Computed values

| crystal | symmetry | system | theory | remark | result |
|---|---|---|---|---|---|
| MgRu4FeGa2 | P4/mmm | Al substituting for Ga (14-fold site), 1 in 8 | PBEsol | not the ground state | electronic density of states near the Fermi level (within about 0.4 eV) 0.834 states/eV per atom; spin polarisation near the Fermi level 8.02 %; total spin moment ms of the cell 9.248 Bohr magnetons; maximum local spin moment 2.348 Bohr magnetons |
| monoclinic Sr₃Al₁₁ | C2/m | - | r²SCAN | - | lattice constant a 13.94 angstrom; unit cell dimension b 10.29 angstrom; cell length c 4.489 angstrom |
| hexagonal Y₂Ir₃Ga | P6₃/mmc | neutral Ir-site vacancy, 36-atom cell, from the pure elements | r²SCAN | - | defect formation enthalpy ΔHf 2.32 eV |
| trigonal LiLuSTe | P3m1 | - | PBEsol | - | heat of formation -1.51 eV atom⁻¹ |